Simulation summary

| Crystal | Space group | Case | Functional | Remark | Maximum zone-center phonon frequency (no LO-TO splitting) [cm-1] |
|---|---|---|---|---|---|
| PbGeSi3 | Imm2 | - | PET-OMat-S (machine-learned potential) | without LO-TO splitting | 441 |
| PbCdMg3SeTe4 | No. 8 | - | GAM | without LO-TO splitting | 241 |
| In2CrZr3C2 | No. 156 | - | DFT-PBEsol | without LO-TO splitting | 607 |
| MgSc2CSn | No. 123 | - | DFT-PBEsol | without LO-TO splitting | 604 |
| H4SnNI3 | No. 146 | - | MACE-MPA-0 (machine-learned potential) | without LO-TO splitting | 3193 |
| LaCaSe2 | No. 123 | - | PBEsol+SOC | without LO-TO splitting | 195 |
| Pd3Sc4 | No. 166 | - | SevenNet-0 (machine-learned potential) | without LO-TO splitting | 175 |
| Fe4Pt3Ni | Pmmm | - | MACE-MPA-0 (machine-learned potential) | without LO-TO splitting | 218 |
| ZnSr2O2I2 | No. 12 | - | DFT-PBEsol | without LO-TO splitting | 647 |
| In4CsI5 | No. 166 | - | DFT-PBEsol | without LO-TO splitting | 95 |
| Nb2LiNaTe4 | No. 164 | - | DFT-PBEsol | without LO-TO splitting | 319 |
| Cu2Co3Ti2 | No. 160 | - | EAM (force field) | without LO-TO splitting | 308 |
| CsSrH3 | Pm-3m | +1% uniaxial strain along [001] | DFT-PBEsol | without LO-TO splitting | 1065 |
| CuAgCo2 | No. 99 | - | DFT (LDA) | without LO-TO splitting | 300 |
| InB4PSb4 | I-4 | - | DFT-PBEsol | without LO-TO splitting | 647 |
| SnZnNi6 | No. 187 | - | MACE-MPA-0 (machine-learned potential) | without LO-TO splitting | 251 |
| GaCuBeTe3 | No. 9 | - | MACE-MPA-0+D3(BJ) (machine-learned potential) | without LO-TO splitting | 507 |
| OsTa5 | No. 65 | - | MACE-MPA-0 (machine-learned potential) | without LO-TO splitting | 175 |
| C18H10Cl2 | No. 2 | - | r²SCAN+D3(BJ) | without LO-TO splitting | 3207 |
| Ga4In2Te3S3 | No. 8 | - | MACE-MPA-0+D3(BJ) (machine-learned potential) | without LO-TO splitting | 297 |
| AlCu2Co2Ti3 | No. 25 | - | EAM (force field) | without LO-TO splitting | 299 |
| In3Pd | No. 59 | - | PET-OMat-S (machine-learned potential) | without LO-TO splitting | 166 |
| TaMo2Si2C5 | P3m1 | - | PET-OMAD-S (machine-learned potential) | without LO-TO splitting | 807 |
| Ni2Lu | No. 227 | fixed ScNi2 cell | hybrid DFT (HSE06) | without LO-TO splitting | 339 |